Simulation summary

NiZnGa4 in I4/mcm | r2SCAN meta-GGA | C11: 161 GPa | C12: 50.2 GPa | C13: 67.0 GPa | C33: 189 GPa | C44: 27.1 GPa | C66: 44.4 GPa
Co2CaCP in Cmcm, No. 63 | r2SCAN meta-GGA | C11: 256 GPa | C12: 84.2 GPa | C13: 95.4 GPa | C22: 356 GPa | C23: 65.9 GPa | C33: 319 GPa